La8Sc2Sb2SeS3 (C2/m) | PET-OMat-S (machine-learned potential) | formation enthalpy: -1.13 eV per atom
Pd₂CuSn (P4/mmm, tetragonal) | TM | formation enthalpy: -0.45 eV per atom
TiMoAlC (P-3m1) | PET-OMat-S (machine-learned potential) | B_0: 157 GPa
MoNi₅ (Cmmm, orthorhombic) | PBEsol+DMFT | max. long-lived d moment (PM state): 0.114 Bohr magnetons | instantaneous d-shell moment (maximum over sites): 1.781 Bohr magnetons | m*/m_band: 1.467
Ti₄CuNi (P4/mmm, tetragonal) | MACE-MPA-0 (machine-learned potential) | frequency of the lowest Γ-point optical mode (negative values denote imaginary frequencies): 109.1 cm⁻¹
Cr4Zn2CN (P-3m1) | PBEsol | density of states within about 0.2 eV of the Fermi energy: 0.797 states/eV per atom | G_VRH: 119.7 GPa | isotropic Young's modulus in the Voigt–Reuss–Hill (VRH) scheme: 297.4 GPa | C11: 350.3 GPa | C12: 71.36 GPa | C13: 141.7 GPa
C12H10Cl2ZnN2O4 (P-1) | vdW-DF-cx (remark: doubtful: it includes the strain energy of another functional's geometry) | formation enthalpy: -0.42 eV per atom
Pd2CoNi4 (Imm2) | HSE06 | density of states within about 0.2 eV of the Fermi energy: 0.321 states/eV per atom | spin polarisation in the vicinity of the Fermi level: -33.60 % | largest on-site spin moment: 2.303 Bohr magnetons
HfCoSi (Pnma), -1.2% biaxial strain in the (001) plane | PET-OMat-S (machine-learned potential) | volume per atom: 14.3 Å³ per atom
HfZrIr₂Co₂Tl₂ (P-4m2, tetragonal) | HSE06 | calculated VBM–CBM gap: 0.00 eV
Sc₂PtAl₄Pb₂ (I4/mmm, tetragonal) | PBEsol | density of states within about 0.2 eV of the Fermi energy: 0.385 states/eV per atom
Fe₂PdB₂ (P4/mbm, tetragonal) | LDA (remark: without LO-TO splitting) | highest optical phonon frequency at Γ: 698 cm⁻¹
BaYSe₂H (P4/mmm, tetragonal), with the lattice vectors of BaYSe₂F | PET-MAD-S 1.6+D3(BJ) (machine-learned potential) | G_VRH: 29.86 GPa | isotropic Young's modulus in the Voigt–Reuss–Hill (VRH) scheme: 73.48 GPa | C11: 121.2 GPa | C12: 27.95 GPa | C13: 8.94 GPa | C33: 85.31 GPa
MgZn₆S₆Se (R3m, rhombohedral) | PET-OMat-S+D3(BJ) (machine-learned potential) | formation enthalpy: -0.92 eV per atom
La₂FeHgO₆ (R-3, rhombohedral) | MGGAC | magnetization M: 0.40 Bohr magnetons per atom
NaHoS₂ (R-3m, rhombohedral) | r2SCAN50 (remark: not the ground state) | calculated VBM–CBM gap: 5.72 eV
K₂HgGeSe₄ (I-42m, tetragonal) | HLE16 | effective mass of electrons: 0.69 m0
Hf5TaAg2 (P-4m2) | r2SCAN | volume per atom: 19.9 Å³ per atom
Hf₅Mn₄Cu (P4/mmm, tetragonal) | PBEsol | volume per atom: 15.5 Å³ per atom
Heusler Co2FeGe (Fm-3m) | HSEsol | C44: 148.0 GPa | largest on-site spin moment: 3.292 Bohr magnetons | Poisson's ratio from the Hill-averaged bulk and shear moduli: 0.278 | v_L (polycrystal): 6.410 km/s | transverse elastic wave velocity in the polycrystal: 3.555 km/s | θ_D from elastic constants: 524.9 K
C₈H₂₆Al₂N₄ (P-1, triclinic), under 1.5 GPa | r2SCAN+D3(BJ) | length of lattice vector a: 5.835 Å | unit cell dimension b: 6.569 Å | lattice parameter c: 8.290 Å | volumetric mass density: 1.301 g cm⁻³ | average nearest-neighbour interatomic distance: 1.178 Å | distance from aluminum to the closest atom in its first coordination shell: 1.582 Å
Zr₂CoSb (P2₁/m, monoclinic) | r2SCAN | formation enthalpy: -0.57 eV per atom
Nb₃VC₃ (R3m, rhombohedral) | MS-PBEl (remark: doubtful: it includes the strain energy of another functional's geometry) | formation enthalpy: -0.54 eV per atom
AgCu (R-3m, rhombohedral), [0001] axis strained uniaxially by -0.75% | r2SCAN | length of lattice vector a: 2.784 Å | lattice parameter c: 13.00 Å | volumetric mass density: 9.790 g cm⁻³ | average nearest-neighbour interatomic distance: 2.697 Å | distance from silver to the closest atom in its first coordination shell: 2.697 Å | largest Ag–ligand distance in the first coordination shell: 2.784 Å [lab value: unstrained AgCu (amorphous): density 9.75 g/cm³ (metallic glass)]
K₂PtBr₆ (P4/mnc, tetragonal) | HSE06@PBE | calculated lowest direct band-gap energy E_dir: 2.415 eV
TaNbReS₆ (Cm, monoclinic) | PET-MAD-S 1.6 (machine-learned potential) (remark: doubtful: it includes the strain energy of another functional's geometry) | formation enthalpy: -0.99 eV per atom
PtAg3 (Pm-3m), at 12 GPa | TPSS (remark: doubtful: the k-mesh, or the interpolation on it, may be too coarse) | density of states within about 0.2 eV of the Fermi energy: 0.298 states/eV per atom | average v_F: 8.220 10⁵ m/s
TiCu₆Al₆ (Immm, orthorhombic) | PET-OMat-S (machine-learned potential) | frequency of the lowest Γ-point optical mode (negative values denote imaginary frequencies): 90.80 cm⁻¹
ZnSe (I-43m, cubic) | r2SCAN | calculated lowest direct band-gap energy E_dir: 2.204 eV [lab value: ZnSe (F-43m): band gap 2.7 eV (p-type)]
HgMoO4 (I41/a) | r2SCAN+rVV10 | formation enthalpy: -1.59 eV per atom
CoCu₄Al₂ (R-3m, rhombohedral) | AM05 | magnetization M: 0.09 Bohr magnetons per atom
CuAsN₂ (C2, monoclinic) | WC (remark: doubtful: it includes the strain energy of another functional's geometry) | formation enthalpy: 0.44 eV per atom